Computed values

| Crystal | Space group | Theory | Result |
|---|---|---|---|
| K2TlInO4 | R-3m | r2SCAN meta-GGA | formation energy from the elements -1.50 eV atom⁻¹ |
| WFe4B2P | #140 | r2SCAN meta-GGA | magnetization M 0.00 μB/atom |